We ran HSE on Bi$_2$ClS$_4$Y [C2/m, monoclinic] and found that its calculated band gap E$_g$ is 2.5 eV. We ran HSE on C13H14FNO7S [P21] and found that its calculated band gap E$_g$ is 4.4 eV. When O$_7$S$_2$Sr$_2$ [Cm, monoclinic] is calculated with r²SCAN, the calculated band gap E$_g$ is 5.7 eV. When Ba$_3$Ga$_2$SiSn [Imm2, orthorhombic] is calculated with HSE, the calculated band gap E$_g$ is 0.0 eV. We ran HSE on F$_4$O$_2$PuRb$_2$ [C2/m, monoclinic] and found that its calculated band gap E$_g$ is 4.0 eV. We ran HSE on silicon disulfide [P2$_1$/c, monoclinic] and found that its calculated band gap E$_g$ is 4.1 eV. We ran HSE on Na$_2$Pb$_3$Se$_6$Th [C2/m, monoclinic] and found that its calculated band gap E$_g$ is 2.2 eV. We ran HSE on InO$_{19}$Ta$_7$ [P$\bar{6}$c2, hexagonal] and found that its calculated band gap E$_g$ is 3.6 eV. When Ga$_4$Se$_7$Si [Pc, monoclinic] is calculated with HSE, the calculated band gap E$_g$ is 2.3 eV. We ran HSE on Co$_4$MnSi$_2$V [R$\bar{3}$m, rhombohedral] and found that its calculated band gap E$_g$ is 0.0 eV. When TlAcSe2 [R-3m] is calculated with r2SCAN+rVV10, the calculated band gap E$_g$ is 2.1 eV. We ran HSE on RbLi3Se2 [C2/m] and found that its calculated band gap E$_g$ is 3.5 eV. We ran HSE on BH$_5$P$_2$ [P1, triclinic] and found that its calculated band gap E$_g$ is 4.0 eV. We ran HSE on Rb$_3$CmO$_4$ [P2/c, monoclinic] and found that its calculated band gap E$_g$ is 1.7 eV. When Hg2O2HBr [Cmmm] is calculated with HSE, the calculated band gap E$_g$ is 2.2 eV. When Ba$_2$Se$_5$TeZn [Cmc2$_1$, orthorhombic] is calculated with HSE, the calculated band gap E$_g$ is 0.8 eV. We ran HSE on LuAP [Imma, orthorhombic] and found that its calculated band gap E$_g$ is 6.3 eV. When BiIO$_3$Te [P2$_1$/c, monoclinic] is calculated with HSE, the calculated band gap E$_g$ is 3.3 eV. We ran r²SCAN on As$_2$OSrTi$_2$ [P4/mmm, tetragonal] and found that its calculated band gap E$_g$ is 0.0 eV. When bismuth diselenide [C2/m, monoclinic] is calculated with HSE, the calculated band gap E$_g$ is 0.8 eV. We ran r²SCAN on LaIr5 [P6/mmm] and found that its calculated band gap E$_g$ is 0.0 eV. Experimentally, it has a band gap of 0 eV (D2d, a metal, no gap). We ran HSE on C$_2$H$_8$Li$_2$N$_8$O$_8$ [C2/c, monoclinic] and found that its calculated band gap E$_g$ is 2.4 eV. When AgInSnSe4 [I-4] is calculated with r2SCAN+rVV10, the calculated band gap E$_g$ is 1.1 eV. In the lab, AgInSnSe4 (tetragonal) shows a band gap of 0.94 eV. We ran HSE on Cs4NaHg3F12 [Im-3m] and found that its calculated band gap E$_g$ is 0.0 eV. When NaCu4(AsO4)3 [C2/c] is calculated with r²SCAN, the calculated band gap E$_g$ is 1.2 eV. We ran r2SCAN+rVV10 on MnH3C7O3 [P-1, No. 2] and found that its calculated band gap E$_g$ is 2.7 eV. We ran r²SCAN on GeIn$_2$La$_3$ [P$\bar{3}$m1, trigonal] and found that its calculated band gap E$_g$ is 0.0 eV. We ran r2SCAN+rVV10 on Ac$_2$CeCs$_3$Te$_6$ [C2/m, monoclinic] and found that its calculated band gap E$_g$ is 1.1 eV. We ran r²SCAN on CaLa12Ni6 [Im-3] and found that its calculated band gap E$_g$ is 0.0 eV. We ran HSE on CoNi$_3$S$_4$ [P$\bar{4}$3m, cubic] and found that its calculated band gap E$_g$ is 0.0 eV. We ran HSE on S$_6$SiSn$_4$ [Cc, monoclinic] and found that its calculated band gap E$_g$ is 1.9 eV. When CsCaSb [P4/nmm] is calculated with HSE, the calculated band gap E$_g$ is 2.4 eV.